A neutral At vacancy (next to 1 Mg and 2 Sn) in a sheet of MgSnAt4 (36-atom cell) was studied in HSE06, where its VBM depth below vacuum equals 4.89 eV.
Within revTPSS, a neutral Si-on-Sn antisite defect (Si_Sn) (site 2 of 4) in ordered Sn0.4Si0.1Ge0.5 [Cm, #8] (30 atoms per supercell, pure elements as reference) (remark: doubtful: it includes the strain energy of another functional's geometry) is found to have a ΔEf of 0.12 eV.
A (100)-oriented surface of Li2MnTeO6 [C2, #5] (7.1 Å thick layer) was studied in r2SCAN, where its VBM depth below vacuum equals 6.77 eV.
Within AM05, a neutral Cu vacancy in Au2Cu2Sn [P4/mbm] (30-atom cell, from the pure elements) (remark: doubtful: it includes the strain energy of another functional's geometry) is found to have a ΔEf of 0.44 eV.
Within HSE06, Na-site Cd (Cd_Na) (6-fold site) in Na5LaW4O16 [I41/a, #88] (substituted fraction x = 1/10) is found to have an a-axis lattice constant of 11.75 Å, a lattice constant c of 11.55 Å, a mean dopant-site bond length (CN = 6) of 2.542 Å and a ΔV_atom/V_atom of 1.051 %.
CrMo2C2 [C2/m, #12] was studied in HSE12, where its mean atomic volume equals 11.0 A^3/atom.
Within r2SCAN+D3(BJ), an atomically thin sheet of ordered BiSbS0.5Te2.5 [P2/m, #10] (1-layer) is found to have a VBM depth below vacuum of 5.32 eV.
Within r2SCAN, I-site Se (Se_I) in ordered Rb0.5K0.5Br0.5I0.5 [P4/mmm, #123] (substituted fraction x = 1/8) is found to have an a-axis lattice constant of 4.935 Å, a lattice constant c of 7.079 Å, a mean dopant-site bond length (CN = 6) of 3.434 Å and a ΔV_atom/V_atom of -1.024 %.
Within r2SCAN, a (001)-oriented surface of MgS2 [Pa-3, #205] (6.1 Å thick layer) is found to have a surface energy of 0.44 J/m².
A (11-20)-oriented surface of Zr4GaSnC2 [P-6m2, #187] (6.6 Å thick layer) was studied in PBEsol, where its DOS within ~0.2 eV of EF equals 0.696 states/eV per atom.
A (100)-oriented surface of Pb4SnS5 [I4/m, #87] (18.6 Å thick layer) was studied in LDA (remark: doubtful: the cells may differ in a second way, such as a distortion that only some of them made, so their differences needn't come from the stated change), where its VBM depth below vacuum equals 4.79 eV.
A (10-10)-oriented surface of KFeMo2O8 [P-3m1, #164] (4.9 Å thick layer) was studied in r2SCAN, where its CBM depth below vacuum equals 5.32 eV.
The (11-20) surface of In2O3 [R-3] (11.1 Å film) was studied in HSE03, where its calculated smallest direct gap equals 2.166 eV. In experiments on bulk In2O3 (bixbyite, Ia-3), the band gap is 2.9 eV.
Within vdW-DF-C09, La substituting for Ta in 2H-TaSe2 [P63/mmc] (1 in 8) (remark: doubtful: the cells may differ in a second way, such as a distortion that only some of them made, so their differences needn't come from the stated change) is found to have a DOS within ~0.4 eV of EF of 0.589 states/eV per atom.
Hg2Zn3Cd5S4Se6 [Cm] was studied in PBEsol, where its mean atomic volume equals 25.1 A^3/atom.
Within BLYP, Ca3NiGa3 [P-1, #2] is found to have a DOS within ~0.4 eV of EF of 0.661 states/eV per atom.
Within vdW-DF3-opt1, a (110)-oriented surface of RuIrCuAl [P4mm, #99] (10.1 Å thick layer) is found to have a DOS within ~0.2 eV of EF of 0.827 states/eV per atom.
A neutral Gd vacancy (Vac_Gd) (site 2 of 2) in Gd2V2O7 [P-1, #2] (supercell of 44 atoms) was studied in PBEsol (remark: not the ground state), where its average nearest-neighbor outward relaxation at the defect site equals 0.214 Å and its greatest distance moved by any host atom equals 0.621 Å.
Ca7Pd2Au2 [Imm2, #44] was studied in HSE06, where its calculated electronic band gap equals 0.00 eV.
A (010)-oriented surface of LaCu2F6 [C2/m, #12] (6.1 Å thick layer) was studied in HISS, where its calculated electronic band gap equals 0.25 eV.
Ba2Cu2SO3 [Fmmm, #69] was studied in HSE12s, where its shear sound speed (polycrystalline) equals 2.727 km/s and its ΘD (elastic) equals 348.8 K.
Ga8As5Sb3 [P-4] was studied in r2SCAN, where its a-axis lattice constant equals 5.852 Å and its lattice constant c equals 11.64 Å.
Ag-site Au (Au_Ag) in AgCu6 [I4/mmm, #139] (substituted fraction x = 1/5) was studied in LDA, where its DOS within ~0.4 eV of EF equals 0.283 states/eV per atom.
Within r2SCAN+SOC, a neutral Ga vacancy (V_Ga) in Pt5GaP [P4/mmm, #123] (28 atoms per supercell, pure elements as reference) (remark: doubtful: it includes the strain energy of another functional's geometry) is found to have a ΔEf of 2.31 eV.